Calculated properties

CeMo2CSi2 in Cmmm, ε_biaxial = +1%, strain plane (110) in the ordered-cell basis | DFT-PBEsol | density of states within about 0.4 eV of the Fermi energy 1.003 states/eV per atom
V3MoO6 in R3 | vdW-DF (remark: doubtful: the result may owe much to the strain of another method's geometry) | density of states within about 0.4 eV of the Fermi energy 0.575 states/eV per atom | electron spin polarization in an energy window around EF 64.54 %
SnPtSSe3 in P3m1, As substituting for S, 1 in 4 | rSCAN | density of states within about 0.4 eV of the Fermi energy 0.161 states/eV per atom
Si4Ge3C in P-43m | GFN1-xTB (tight binding) | density of states within about 0.4 eV of the Fermi energy 0.168 states/eV per atom | isotropic shear modulus μ (Hill approximation) 46.67 GPa | polycrystalline Young's modulus (Hill) 121.1 GPa | energy relative to the composition-weighted average of SiGe and SiC in their F-43m forms 138.2 meV per atom | polycrystalline Poisson's ratio ν (Hill average) 0.297 | theoretical Vickers hardness (Hv, empirical model) 7.047 GPa
HfTi2NbN4 in C2/m, zirconium atom occupying a hafnium lattice site, 25% Zr substitution | DFT-r2SCAN (remark: doubtful: a reported test of magnetic order or of stability may not show what is said of it) | density of states within about 0.4 eV of the Fermi energy 0.373 states/eV per atom
NbW2C2N in P3m1, neutral nitrogen interstitial, simulation box of 24 atoms | DFT-PBEsol | density of states within about 0.4 eV of the Fermi energy 0.160 states/eV per atom
TiTaNb2N4 in P3m1 | optB88-vdW | density of states within about 0.4 eV of the Fermi energy 0.382 states/eV per atom
Au3In in Pmmn, cadmium atom occupying an indium lattice site, 12.5% Cd substitution | PBE+SOC | density of states within about 0.4 eV of the Fermi energy 0.307 states/eV per atom
Pt3CuAl4 in R3, neutral copper vacancy defect, simulation box of 32 atoms | DFT-r2SCAN (remark: doubtful) | density of states within about 0.4 eV of the Fermi energy 0.176 states/eV per atom
TiZrNTe2, vanadium atom occupying a zirconium lattice site in a sheet, substituted fraction x = 1/7 | r²SCAN+D3(BJ) | density of states within about 0.4 eV of the Fermi energy 0.413 states/eV per atom
TiCoSi in Pnma | DFT-PBEsol | density of states within about 0.4 eV of the Fermi energy 0.785 states/eV per atom
ThCr2Si2-type BaZn2P2 | WC | density of states within about 0.4 eV of the Fermi energy 0.101 states/eV per atom
W3Ge2Si4 in Fmm2, neutral W vacancy (next to 2 Ge and 8 Si), 27-atom cell | DFT-PBE | density of states within about 0.4 eV of the Fermi energy 0.197 states/eV per atom
ZrMoIr2Si2 in Pmc21 | r²SCAN+rVV10 | density of states within about 0.4 eV of the Fermi energy 0.426 states/eV per atom
TiMoS4 in Cm | r²SCAN+D3(BJ) | density of states within about 0.4 eV of the Fermi energy 0.276 states/eV per atom
Ta3AlC2 in P63/mmc | optB86b-vdW | density of states within about 0.4 eV of the Fermi energy 0.205 states/eV per atom
ordered Ta2Mo0.5W0.5CN2 in Cm | DFT (LDA) | density of states within about 0.4 eV of the Fermi energy 0.187 states/eV per atom
Re3MoSb2S4 in Pm | SCAN | density of states within about 0.4 eV of the Fermi energy 0.386 states/eV per atom
Fe3Sn in Fm-3m, neutral iron vacancy defect (next to 4 Fe and 4 Sn), simulation box of 32 atoms | DFT-PBEsol | density of states within about 0.4 eV of the Fermi energy 0.895 states/eV per atom | electron spin polarization in an energy window around EF -39.34 % | total magnetic moment per cell 48.35 μ_B | maximum local spin moment 2.562 μ_B
ordered W0.5Mo0.5Al5 in P312, neutral aluminum vacancy defect (site 5 of 5), simulation box of 36 atoms | DFT-r2SCAN | density of states within about 0.4 eV of the Fermi energy 0.255 states/eV per atom
BaMg14Ga in Amm2, tin atom occupying a magnesium lattice site (site 2 of 7), 7.14% Sn substitution | DFT (LDA) | density of states within about 0.4 eV of the Fermi energy 0.469 states/eV per atom
InGa2SbBi2 in P3m1, Ge substituting for Ga (next to 4 Bi), 1 in 8 | DFT-r2SCAN | density of states within about 0.4 eV of the Fermi energy 0.134 states/eV per atom
ZrMoSe2Te2 in Pm | DFT (LDA) | density of states within about 0.4 eV of the Fermi energy 0.512 states/eV per atom
In3PSb2 in P3m1, tin atom occupying an indium lattice site (next to 4 Sb), substituted fraction x = 1/12 | DFT-r2SCAN | density of states within about 0.4 eV of the Fermi energy 0.120 states/eV per atom
HfTa7C5 in R3m | DFT-PBE | density of states within about 0.4 eV of the Fermi energy 0.411 states/eV per atom
Cu4S3O, isolated sheet | DFT-PBEsol (remark: doubtful: the average over energy may be far from the value at the Fermi level itself, and can even change the other way) | density of states within about 0.4 eV of the Fermi energy 0.421 states/eV per atom
CuAl4 in Immm, neutral copper vacancy defect, simulation box of 35 atoms | PBE+D3(BJ) | density of states within about 0.4 eV of the Fermi energy 0.409 states/eV per atom
Zr2Fe in I4/mcm, manganese atom occupying an iron lattice site, substituted fraction x = 1/8 | r²SCAN+rVV10 | density of states within about 0.4 eV of the Fermi energy 1.002 states/eV per atom
Al2In2Sb3N in Cmm2 | DFT-r2SCAN | density of states within about 0.4 eV of the Fermi energy 0.293 states/eV per atom | energy relative to the composition-weighted average of In4Sb3N and Al4Sb3N in their P-43m forms -15.64 meV per atom
Li2Pt3B in P4332 | r²SCAN+rVV10 | density of states within about 0.4 eV of the Fermi energy 0.355 states/eV per atom
α-Zr(10-10) slab, film 13.8 angstroms in thickness | DFT-PBEsol | density of states within about 0.4 eV of the Fermi energy 1.313 states/eV per atom
HfNbC2 in P4/mmm | TPSS | density of states within about 0.4 eV of the Fermi energy 0.278 states/eV per atom